crystal; case; theory; remark; Fe local moment for q = +4 (PAW sphere) [μB]; Fe local moment for q = +3 (PAW sphere) [μB]; Fe local moment for q = +1 (PAW sphere) [μB]; Fe local moment for q = 0 (PAW sphere) [μB]
tetragonal ZrO2; Fe_{i}; r2SCAN meta-GGA; a lower state may be missing; 1.71; 0.94; 2.89; 2.26